* ZrTiGe (001) (#139), t_film = 22.3 Å: BEEF-vdW calculated energy gap 0.00 eV